Simulation summary

tetragonal CFN (I4mm, #107), under 2 GPa pressure; rev-vdW-DF2; calculated energy gap 5.60 eV
rhombohedral Au$_3$K$_2$FrSb$_2$ (R$\bar{3}$m, #166), cell parameters taken from FrK$_2$Ag$_3$Sb$_2$; r2SCAN meta-GGA; calculated energy gap 1.23 eV